crystal, symmetry, method, ε_∞, ε_ion, n, linear birefringence, optical reflectivity at photon energies below E_g, electronic polarizability [Å³ per formula unit]
Mg4CdTe5, P3m1, r2SCAN and r2SCAN+rVV10, 5.37, 2.39, 2.32, 0.003, 0.158, 47.6